DFT results

CO4Si in P2 (-3.6% biaxial strain parallel to (010)) was studied in CHGNet 0.3.0 (machine-learned potential), where its volume equals 9.5 Å³/atom.

dimagnesium carbide in Fm-3m (-1.2% [001] uniaxial strain) was studied in PBEsol, where its volume equals 13.1 Å³/atom.

Within rev-vdW-DF2, NbPtSe2Te2 in P3m1 is found to have a volume of 24.6 Å³/atom.

Sc6InN7 in R-3m (+0.75% uniaxial strain along [11-20]) was studied in PBE, where its volume equals 11.8 Å³/atom.

Ag2Cu3NiSn2 in Amm2 was studied in CHGNet 0.3.0 (machine-learned potential), where its volume equals 16.1 Å³/atom.

Within PBEsol, CdZnS2 (cadmium zinc sulfide) in R3m is found to have a volume of 21.9 Å³/atom.

Within PBE, intermetallic Tm2Pr3Fe2 in C2/c is found to have a volume of 26.1 Å³/atom.

shandite-type Pb2Pd3S2 (+1% [11-20] uniaxial strain) was studied in PBE, where its volume equals 21.7 Å³/atom.